{"formula": "gaseous MnCp(CO)2(py)", "case": "py: pyridine", "xc": "PBE0-D3(BJ)", "shortest Mn-C distance, centre to ligand [Å]": 1.761, "longest Mn-C bond length, centre to ligand [Å]": 2.162, "d(Mn-N), centre to ligand [Å]": 2.018, "central Mn atomic charge from intrinsic atomic orbitals [e]": 0.61, "QTAIM charge on the central Mn [e]": 0.98}
{"formula": "gaseous Mn(allyl)2", "case": "name: bis(allyl)manganese", "xc": "ωB97X-D3(BJ)", "remark": "a ground state's spin is unsure", "shortest Mn–C bond length (central atom to ligand) [Å]": 2.002, "longest Mn–C distance from the central atom to a ligand [Å]": 2.160, "allyl-Mn-allyl angle [degrees]": 168}
{"formula": "gaseous MnMe(CO)4⁻", "case": "doublet, anion of: tetracarbonyl(methyl)manganese", "xc": "ωB97X-D3(BJ)", "shortest Mn–C bond length (central atom to ligand) [Å]": 1.791, "longest Mn–C distance from the central atom to a ligand [Å]": 2.120, "smallest C–Mn–C valence angle [degrees]": 84, "largest ∠C–Mn–C [degrees]": 164}
{"formula": "gaseous Mn(C5Me5)2", "xc": "PBE0-D3(BJ)", "shortest Mn-C distance, centre to ligand [Å]": 2.065, "longest Mn-C bond length, centre to ligand [Å]": 2.140, "central Mn atomic charge from intrinsic atomic orbitals [e]": 0.80, "QTAIM charge on the central Mn [e]": 0.91}
{"formula": "gaseous Mn(allyl)⁻", "case": "sextet, anion of: (allyl)manganese", "xc": "ωB97X-D3(BJ)", "shortest Mn–C bond length (central atom to ligand) [Å]": 2.604, "longest Mn–C distance from the central atom to a ligand [Å]": 2.652}
{"formula": "gaseous MnCp2", "case": "name: bis(cyclopentadienyl)manganese", "xc": "ωB97X-D3(BJ)", "remark": "a ground state's spin is unsure", "shortest Mn–C bond length (central atom to ligand) [Å]": 2.088, "longest Mn–C distance from the central atom to a ligand [Å]": 2.163, "θ(Cp-Mn-Cp) [degrees]": 180}
{"formula": "gaseous MnCp(NH2)⁻", "case": "quintet, anion of: amido(cyclopentadienyl)manganese", "xc": "ωB97X-D3(BJ)", "shortest Mn–C bond length (central atom to ligand) [Å]": 2.451, "longest Mn–C distance from the central atom to a ligand [Å]": 2.673, "interatomic distance d(Mn-N) [Å]": 1.940, "θ(Cp-Mn-N) [degrees]": 155}
{"formula": "gaseous Mn(EtCp)", "case": "name: (ethylcyclopentadienyl)manganese", "xc": "ωB97X-D3(BJ)", "shortest Mn–C bond length (central atom to ligand) [Å]": 2.385, "longest Mn–C distance from the central atom to a ligand [Å]": 2.395}
{"formula": "gaseous MnMe(CO)2⁺", "case": "sextet, cation of: dicarbonyl(methyl)manganese", "xc": "ωB97X-D3(BJ)", "shortest Mn–C bond length (central atom to ligand) [Å]": 2.004, "longest Mn–C distance from the central atom to a ligand [Å]": 2.345, "smallest C–Mn–C valence angle [degrees]": 101, "largest ∠C–Mn–C [degrees]": 129}